ZrTiCSb (P-3m1) by r2SCAN meta-GGA (remark: metallic, and in good metals electrons carry most of the heat) → Pugh's ductility index (B/G) 2.82, longitudinal sound velocity vL 5.50 km/s, shear wave velocity 2.70 km/s, vm 3.03 km/s, TD 355 K, minimum lattice thermal conductivity κ_min 0.94 W/(m K)
tetragonal Ti₃Zn₅ (I4/mmm) by r2SCAN meta-GGA → Ti–Zn nearest-neighbor distance 2.68 Å, Zn–Zn nearest-neighbor distance 2.68 Å